DFT results

Crystal; Symmetry; System; Theory; Remark; ¹³⁹La isotropic hyperfine coupling constant [MHz]; Lanthanum-139 axial hyperfine parameter b (with A∥ = a + 2b) [MHz]
hexagonal La2O3; P-3m1; nearest-neighbor Si_La–F_O pair, charge +1, spin 1/2, on the O site with 6 La at a mean 2.73 Å, about C1 symmetry, nucleus: La with 7 O at 2.32 to 2.88 Å, 3.76 Å from the atom with the most spin; DD-PBE0 on HSE06 geometries; "hardly checked against measurements for such a metal; this charge is never the stable one; the cell is far too small for this state; the orbital term is left out, and may be large; the isotropic part lacks core polarization"; 62.5; 4.98
alpha-Al2O3; -; nearest-neighbor La_Al–Ge_Al pair, charge 0, spin 1/2, about C1 symmetry, nucleus: La with 9 O at 2.14 to 2.88 Å, part of the defect, 3.31 Å from the atom with the most spin; r2SCAN on HSE06 geometries; "this charge is never the stable one; the isotropic part lacks core polarization"; -2.00; 0.45
monoclinic ZrO2; -; nearest-neighbor La_Zr–La_Zr pair, charge -1, spin 1/2, about C1 symmetry, nucleus: La with 7 O at 2.25 to 2.44 Å, part of the defect, 4.38 Å from the atom with the most spin; hybrid DFT (HSE06); "this charge is never the stable one; the isotropic part lacks core polarization"; 9.18; 3.07
HfO2; Pca21; La on Hf's site, charge +2, spin 3/2, about C1 symmetry, nucleus: La with 8 O at 2.28 to 2.95 Å, part of the defect, 4.67 Å from the atom with the most spin; r2SCAN on HSE06 geometries; "a lower, rearranged state exists; the ground state is unsure; the defect's images may have set the spin's place; the electron may be partly the host's own; the isotropic part lacks core polarization"; 51.9; 14.4
ordered Hf0.5Zr0.5O2; Pc; nearest-neighbor W_Hf–La_Hf pair, polar orthorhombic phase, Hf and Zr in alternate (001) planes, charge -2, spin 3/2, about C1 symmetry, nucleus: La with 8 O at 2.23 to 3.00 Å, part of the defect, 3.44 Å from the atom with the most spin; hybrid DFT (HSE06); "hardly checked against measurements for such a metal; the isotropic part lacks core polarization"; -0.91; -0.18